Simulation summary

When TaC (space group P-62m) is calculated with AM05, the formation energy is -0.11 eV/atom. As measured, TaC (NaCl type, Fm-3m) has a formation enthalpy of -34.2 kcal/mol, or -0.742 eV/atom (298 K).
We ran r²SCAN on MgZn3Hf4N8 (space group C2) and found that its formation energy is -1.26 eV/atom.
We ran PET-OMat-S (machine-learned potential) on Cr3Pt13 (space group Amm2) (remark: not the ground state) and found that its formation energy is -0.17 eV/atom.
When C10H10F4N2Pt (space group C2/m) is calculated with optB88-vdW (remark: doubtful: it includes the strain energy of another functional's geometry), the formation energy is -0.39 eV/atom.